Calculated properties

CH<sub>3</sub> on EtCp-covered Al/Ni-terminated NiAl(110) (3.0 EtCp per nm²), A = 1.64 nm²
functional: optB88-vdW//rev-vdW-DF2
remark: the same calculation in rev-vdW-DF2 missed its lab check on clean surfaces
adsorption energy, with more negative values meaning stronger binding: -1.58 eV

Ru(acac)3 adsorbed on Ru(10-15) precovered with 4.1 CH3 per nm², 1.69 nm² cell, acac: acetylacetonate
functional: rev-vdW-DF2
remark: this method missed its lab check on clean surfaces
adsorption energy, with more negative values meaning stronger binding: -3.19 eV
adsorption energy relative to that on the clean surface (positive = destabilized): 2.41 eV

BCl<sub>3</sub> precursor or reactant on an unpassivated α-Al<sub>2</sub>O<sub>3</sub>(1-102) surface, molecularly adsorbed at 0.82 per nm²
functional: r2SCAN+rVV10
remark: not checked against measurements
E<sub>ad</sub> (negative values indicate attraction to the surface): -2.74 eV

WCl<sub>6</sub> adsorbed at the bare (-111) face of monoclinic HfO<sub>2</sub>, molecularly adsorbed at 0.76 per nm²
functional: r2SCAN+rVV10
remark: not checked against measurements; at best metastable, as a reacted form is lower in r2SCAN+rVV10; a bond of the surface opens
E<sub>ad</sub> (negative values indicate attraction to the surface): -1.71 eV